Computed values

## NaTaO₃–YScO₃ heterointerface, pseudomorphic on SrTiO₃(001)
a dielectric-dependent hybrid+SOC results
remark: this method failed a lab check: barrier for electrons
conduction band offset ΔEc (positive if lower in the first layer): 2.67 eV